Formula	Symmetry	Case	Functional	Remark	Formation enthalpy [eV]
In2Al2AsSb3	P1	neutral Al vacancy (next to 2 As and 2 Sb), 32-atom cell, from the pure elements	DFT-HSE06	doubtful: it includes the strain energy of another functional's geometry	3.67
Hf₃Co₂Zn₃	P31m, #157	Nᵢ[0] center, 24-atom supercell, elemental reference states	MACE-MPA-0 (machine-learned potential)	-	-0.93
Au₂AgZn	P4/mmm, #123	Nᵢ[0] center, 32-atom supercell, elemental reference states	r2SCAN+SOC	doubtful: it includes the strain energy of another functional's geometry	2.79
Hf₃NbAl₈	R3m, #160	Nb_Al[0] center (site 2 of 4), 48-atom supercell, elemental reference states	r2SCAN+SOC	doubtful: it includes the strain energy of another functional's geometry	0.57
AgNCO	Cmcm	neutral N vacancy, 32-atom cell, from the pure elements	rev-vdW-DF2	doubtful: it includes the strain energy of another functional's geometry	-0.84
TeSe₂	C2, #5	Teᵢ[0] center, 24-atom supercell, Te-rich conditions	HSE06+D3(BJ)	doubtful: it includes the strain energy of another functional's geometry	1.43
Cs3RbAu2P2	Pm	neutral P vacancy (6-fold site), 32-atom cell, from the pure elements	DFT-PBEsol	-	2.56
VGa₂O₄	Imma, #74	Vac_O[0] center (next to 2 Ga and 2 V), 28-atom supercell, elemental reference states	DFT-r2SCAN	-	4.40
InGaAl₂N₄	P4̄2c, #112	V_Ga[0] center, 32-atom supercell, elemental reference states	PET-OMat-S (machine-learned potential)	-	6.74
LiRuF₆	P312, #149	Hᵢ[0] center, 24-atom supercell, elemental reference states	DFT-PBEsol	-	-0.84
BiTe₂	C2/m, #12	V_Bi[0] center (site 1 of 2), 36-atom supercell, Te-rich conditions	r2SCAN+D4+SOC	doubtful: it includes the strain energy of another functional's geometry	1.09
Ge₃C₂	Imm2, #44	Hᵢ[0] center, 30-atom supercell, Ge-rich conditions	DFT-r2SCAN	-	1.49
LaIrGe	P6₃/mmc, #194	V_Ge[0] center, 24-atom supercell, elemental reference states	DFT-HSE06	doubtful: it includes the strain energy of another functional's geometry	2.61
Zr₂N₂O	I4/mmm, #139	Zrᵢ[0] center, 25-atom supercell, elemental reference states	DFT-PBEsol	-	1.43
SrAgAl₆	P4/mmm, #123	V_Sr[0] center, 32-atom supercell, elemental reference states	DFT-HSE06	doubtful: it includes the strain energy of another functional's geometry	2.94
La₃Pt₂Si₄	C2/m, #12	V_La[0] center (site 1 of 2), 27-atom supercell, elemental reference states	OFR2	doubtful: it includes the strain energy of another functional's geometry	4.65
KTlTeSe₄	Cm, #8	V_Te[0] center, 28-atom supercell, elemental reference states	optB88-vdW	doubtful: it includes the strain energy of another functional's geometry	1.43
AuCoO₂	R3̄m, #166	Au_Co[0] center, 28-atom supercell, elemental reference states	DFT-r2SCAN	-	5.90
YRhPt₂	P4/mmm, #123	V_Y[0] center, 32-atom supercell, elemental reference states	PET-OMAD-S (machine-learned potential)	-	5.09
Au₁₂AgZn₃	P4/mmm, #123	Zn_Au[0] center (site 5 of 5), 32-atom supercell, elemental reference states	MACE-MPA-0 (machine-learned potential)	-	-0.24
Cd₆SnO₈	Fm3̄m, #225	V_O[0] center (5-fold site), 30-atom supercell, elemental reference states	MACE-MPA-0 (machine-learned potential)	-	3.64
Sr₂CaZn₃Sn₄	P4̄m2, #115	V_Sr[0] center, 30-atom supercell, elemental reference states	DFT-PBEsol	-	3.03
SrLaIr	P3m1	neutral Ir vacancy, 27-atom cell, from the pure elements	DFT-r2SCAN	-	0.87
In₆Ga₂Se₇S	P3m1, #156	S_Ga[0] center (next to 1 In and 3 S), 48-atom supercell, elemental reference states	MACE-MPA-0+D3(BJ) (machine-learned potential)	-	1.51